Computed values

r2SCAN run on wurtzite GaN [P63mc], interstitial Au, net spin 0 μB at charge +1 and 1 μB at charge 0, in a metastable form at charge +1 (remark: one vibration describes it poorly; from an extrapolated curve; such barriers missed their lab check, and real ones can be far lower) finished: non-radiative electron-capture barrier by Marcus theory, starting from charge state +1 = 0.22 eV, Marcus hole-capture barrier, q = 0 = 0.49 eV